DFT (r2SCAN) run on Sc4NaB4O2N (space group No. 164) finished: volumetric mass density = 3.74 g cm⁻³, E_hull (compound itself excluded from the hull) = 15 meV/atom, atomisation energy per atom = 6.21 eV per atom, DOS at the Fermi level = 0.16 per eV per atom
hybrid DFT (HSE06) run on MgCdZnAs2 (space group P3m1) finished: calculated bandgap energy = 0.56 eV
DFT (r2SCAN) run on Tb5O4F7 (space group No. 39), (010) slab, another cut (remark: may be polar) finished: surface formation energy = 3.27 J/m2
DFT (r2SCAN) run on GaIn5Ag2Rb2Cs2Te12 (space group No. 15) finished: volumetric mass density = 4.94 g cm⁻³, E_hull (compound itself excluded from the hull) = 1 meV/atom, atomisation energy per atom = 2.85 eV per atom
DFT (r2SCAN) run on Nb2Ti6La5Li3O26 (space group No. 3) finished: E_form = -3.35 eV per atom
DFT (r2SCAN) run on TaLiN2 (space group No. 122) finished: B0 = 80 GPa
DFT (r2SCAN) run on V2Nb3Al10Li5N20 (space group No. 4), (10-3) slab finished: ionisation energy = 4.72 eV
r2SCAN with the gap of HSE06, with independent particles run on Li2AsP (space group No. 14), gap: HSE06, wavelength: 1550, height: 310 finished: maximum principal index of refraction at λ = 1550 nm = 3.28